| crystal | symmetry | system | functional | result |
|---|---|---|---|---|
| hexagonal intermetallic Rh3AlBi2(0001) surface | P-62m | - | r2SCAN+rVV10 | work function φ 4.2 eV |
| TlAg2InO4 | P-3m1 | temperature: 300, grain: 50 | Boltzmann equation in r2SCAN | mean fractional phonon linewidth at room temperature from r²SCAN Boltzmann transport calculations 2.45 %; relative coherence contribution to the lattice thermal conductivity at room temperature (BTE, r2SCAN) 1.93 % |
| rhombohedral nickel rhodium oxide (NiRhO3) | R-3 | - | r2SCAN+U | theoretical energy band gap 0.0 eV |
| rhombohedral gallium hafnium selenide (Ga4HfSe6) | R-3m | gap: own, wavelength: 248, period: 100, width: 30, height: 150 | Meep, on r2SCAN+D4 | 248 nm extinction ratio as a wire-grid polarizer 39.9 dB; WGP transmission T (λ = 248 nm) 41 % |